Calculated properties

When the transition state of the gas-phase protolysis Rh(C2H4)2Cp + HCOOH → Rh(C2H4)2(HCOO) + CpH (reaction path with 2S+1 = 1) is calculated with ωB97X-D3(BJ), the magnitude of the imaginary frequency is 1525 cm-1 and the total Hirshfeld charge on the first reactant's atoms is 0.10 e.
We ran ωB97X-D3(BJ) on the transition state of the gas-phase oxidative addition Ir(acac)(CO)2 + H2 → IrH2(acac)(CO)2 (singlet path; acac: acetylacetonate) and found that its magnitude of the imaginary frequency is 309 cm-1 and its total Hirshfeld charge on the first reactant's atoms is -0.05 e.
When the transition state for the gas-phase ligand-exchange reaction NbF₅ + Al(CH₃)₃ → Nb(CH₃)F₄ + Al(CH₃)₂F (2-step reaction in the singlet state, step 2) is calculated with ωB97X-D3(BJ), the magnitude of the imaginary frequency is 80 cm-1 and the total Hirshfeld charge on the first reactant's atoms is -0.18 e.
When the transition state of the gas-phase reaction MoO2Br2 + Si(OH)(OSiH3)3 → MoO2(OSi(OSiH3)3)Br + HBr (singlet path; second reactant: a molecular model of a lone silanol; surface modeled: silica) is calculated with ωB97X-D3(BJ), the magnitude of the imaginary frequency is 652 cm-1 and the total Hirshfeld charge on the first reactant's atoms is 0.05 e.
When the transition state of the gas-phase reaction Ru(chd)(CO)2 + Si(NH2)(OSiH3)3 → RuH(NHSi(OSiH3)3)(chd)(CO)2 (singlet path; second reactant: a molecular model of an amino group on oxide; surface modeled: silicon oxynitride; chd: 1,3-cyclohexadiene) is calculated with ωB97X-D3(BJ), the magnitude of the imaginary frequency is 1114 cm-1 and the total Hirshfeld charge on the first reactant's atoms is 0.27 e.
When the gas-phase protonolysis TS for TiCl₄ + (CH₃)₃CNH₂ → Ti((CH₃)₃CNH)Cl₃ + HCl (reaction path with 2S+1 = 1) is calculated with ωB97X-D3(BJ), the magnitude of the imaginary frequency is 690 cm-1 and the total Hirshfeld charge on the first reactant's atoms is -0.18 e.
We ran ωB97X-D3(BJ) on the gas-phase TS for protolytic formation of Hf(HCOO)F₃ from HfF₄ and HCOOH with release of HF (reaction path with 2S+1 = 1) and found that its magnitude of the imaginary frequency is 145 cm-1 and its total Hirshfeld charge on the first reactant's atoms is -0.02 e.
We ran ωB97X-D3(BJ) on the transition state of the gas-phase abstraction reaction between RhCl(PF₃)₂ and CH₃ to give Rh(PF₃)₂ and CH₃Cl (on the doublet potential energy surface) and found that its magnitude of the imaginary frequency is 640 cm-1, its Rh-C distance (additional bond between the two reactants) is 2.39 Å, its Rh-C Mayer bond order (additional bond between the two reactants) is 0.36, its total Hirshfeld charge on the first reactant's atoms is -0.12 e and its net spin population on the first reactant's atoms is 0.79.
When the transition state of the gas-phase abstraction MoH2Cp2 + NH2 → MoHCp2 + NH3 (doublet path) is calculated with ωB97X-D3(BJ), the magnitude of the imaginary frequency is 142 cm-1, the total Hirshfeld charge on the first reactant's atoms is 0.05 e and the net spin population on the first reactant's atoms is 0.15.
When the transition state of the gas-phase oxygen transfer Ir(acac)(CO) + N2O → IrO(acac)(CO) + N2 (triplet path; acac: acetylacetonate) is calculated with ωB97X-D3(BJ), the magnitude of the imaginary frequency is 264 cm-1, the Ir-N distance (additional bond between the two reactants) is 2.37 Å, the Ir-N Mayer bond order (additional bond between the two reactants) is 0.36, the total Hirshfeld charge on the first reactant's atoms is 0.30 e and the net spin population on the first reactant's atoms is 0.99.
We ran ωB97X-D3(BJ) on the gas-phase TS for protolytic formation of Ir(NH₂NH)(CO)₃ from Ir(CH₂CHCH₂)(CO)₃ and N₂H₄ with release of CH₃CHCH₂ (reaction path with 2S+1 = 1) and found that its magnitude of the imaginary frequency is 1356 cm-1 and its total Hirshfeld charge on the first reactant's atoms is -0.05 e.
We ran ωB97X-D3(BJ) on the transition state of the gas-phase ligand exchange MoOCl4 + SiH3N(CH3)2 → MoO(N(CH3)2)Cl3 + SiH3Cl (singlet path) and found that its magnitude of the imaginary frequency is 212 cm-1 and its total Hirshfeld charge on the first reactant's atoms is 0.02 e.
When the transition state of the gas-phase reaction HfCpCl3 + Si(OH)(NH2)3 → Hf(OSi(NH2)3)Cl3 + CpH (singlet path; second reactant: a molecular model of a silanol on nitride; surface modeled: silicon nitride) is calculated with ωB97X-D3(BJ) (remark: another of the model's groups binds in the highest saddle, which may lie too low), the magnitude of the imaginary frequency is 1326 cm-1, the Hf-N distance (additional bond between the two reactants) is 2.40 Å, the Hf-N Mayer bond order (additional bond between the two reactants) is 0.44 and the total Hirshfeld charge on the first reactant's atoms is -0.17 e.